First-principles data

gaseous ScCl3(C2H4), name: trichloro(ethylene)scandium by ωB97M-V//ωB97X-D3(BJ) -> ΔE_relax (cation, neutral geometry → rearranged cation geometry) -0.91 eV, energy change of the anion on relaxation from the neutral geometry -0.79 eV
diamond cubic Si (space group Fd-3m), Zn on Si's site next to interstitial F, charge 0, spin 1/2, about Cs symmetry, nucleus: Si with 4 Si at 2.35 to 2.36 Å, 6.09 Å from the atom with the most spin, mean of 2 alike by r2SCAN on HSE06 geometries -> net spin within the atom's Voronoi cell 0.025 electrons
an adatom of Sn on free-standing monolayer SnSe (puckered) by HSE06 (remark: a charge is only barely stable; such values missed their lab check) -> (+2/+1) charge transition level above the VBM 0.69 eV, (+2/+1) charge transition level below the CBM 0.91 eV, vacuum-referenced (+2/+1) charge transition level -4.09 eV, (+1/0) charge transition level above the VBM 0.71 eV, (+1/0) charge transition level below the CBM 0.89 eV, vacuum-referenced (+1/0) charge transition level -4.06 eV
gas-phase reaction Ta(NEt)(OiPr)3 → Ta(NEt)(OH)(OiPr)2 + propene by transition-state theory on ωB97M(2)//PBE0-D3(BJ) (remark: not checked against measurements) -> log10 of the high-pressure-limit unimolecular rate constant k∞ in s⁻¹ at 200 °C -14.6, log10 of the high-pressure-limit unimolecular rate constant k∞ in s⁻¹ at 300 °C -9.6, log10 of the high-pressure-limit unimolecular rate constant k∞ in s⁻¹ at 400 °C -6.1